## sulvanite-type copper tantalum telluride, temperature: 300
r²SCAN+rVV10 results
maximum directional lattice thermal conductivity at room temperature from the Boltzmann transport equation with r2SCAN: 5.04 W/m-K
isotopically pure average lattice thermal conductivity at room temperature (r2SCAN, BTE): 5.11 W/m-K
four-phonon scattering fraction for heat-carrying modes at room temperature from the Boltzmann transport equation with r2SCAN: 8.3 %
r2SCAN BTE mean free path Λ50 at 50% thermal conductivity accumulation at room temperature: 84.7 nm
κL along a at room temperature (BTE, r2SCAN): 5.04 W/m-K
lattice thermal cond. κ_latt ∥ b (T = 300 K, r2SCAN, Boltzmann eq.): 5.04 W/m-K